Calculated properties

Crystal; Symmetry; Functional; Elastic stiffness constant C33 [GPa]; Elastic stiffness constant C44 [GPa]; Poisson's ratio (Voigt–Reuss–Hill average); Polycrystalline P-wave velocity [km s⁻¹]; Transverse acoustic velocity v_T in polycrystalline form [km s⁻¹]; Θ_D (elastic) [K]
tetragonal Ti2TaRh3 intermetallic; P4/mmm; GGA-PBEsol; 297.2; 79.23; 0.362; 5.406; 2.516; 344.3
tetragonal Cd2SePo; I-42d; r²SCAN; 52.58; 19.39; 0.359; 3.066; 1.437; 149.7